crystal; case; method; remark; result
metal-insulator-metal stack of monoclinic (010) HfO2 with (001) TiN electrodes and an additional oxygen dose of 7.5 × 10¹⁴ atoms/cm²; "Hf atom (bonded to 5 O at 1.99 to 2.13 Å; 2.1 Å from the defect's centre; 3.1 Å into the monoclinic HfO2(010) from the electrode's outer plane) at an O vacancy (1.6 Å into the monoclinic HfO2(010) from the electrode's outer plane) in a stack"; LAK ΔSCF on r2SCAN geometries; "atoms' shifts narrowly missed their lab check; one small model of the interface; a lower structure may be missing; a final state screened by an electron from the metal, up to 1 eV under the poorly screened one; the oxide's binding energies are probably too high"; Hf 4f XPS binding energy difference (solid vs. Fermi level minus gas-phase HfF4 vs. vacuum level) -8.54 eV
β-silicon nitride; As_N defect, on the N site with 3 Si neighbours at a mean 1.73 Å, net spin 0 μB at charge +2 and 1 μB at charge +1; r²SCAN; one charge is never the lowest (negative U); "mass-weighted displacement ΔQ between charge states +2 and +1 4.14 amu^½ Å; largest atom displacement on changing charge state, +2/+1 0.43 Å"
CHNH* → HCN* + H* on Co/Si-terminated CoSi2(110); -; optB88-vdW//rev-vdW-DF2; not checked against measurements; reaction energy with each species adsorbed separately 0.67 eV
CrB-type tantalum monoboride; r2SCAN structure, axes c < a < b; r2SCAN + Boltzmann transport with a constant mean free path; not checked against measurements; "orbital magnetoresistance with the field perpendicular to the current (three-axis average, field × mean free path = 100 T nm) 1.4 %; orbital magnetoresistance with the field perpendicular to the current (three-axis average, field × mean free path = 1000 T nm) 49 %; orbital Δρ∥/ρ0 averaged over three axes at Bℓ = 100 T·nm 0.90 %; orbital Δρ∥/ρ0 averaged over three axes at Bℓ = 1000 T·nm 27 %"